PBEsol ΔSCF on r2SCAN+rVV10 geometries run on pristine monoclinic HfO2(-111), F atom (in F3S; bonded to S, and to Hf of the surface; F-S 1.82 Å, F-surface Hf 2.25 Å) of reacted SF4 (split into F3S (on Hf and O) and F (on Hf)), areal coverage of 0.76 per square nanometer (remark: its lab check passed, but had no case like this; other products may be lower) finished: F 1s core ionization energy (relative to the vacuum level of the surface with no adsorbate, calibrated using one experimental peak) = 691.10 eV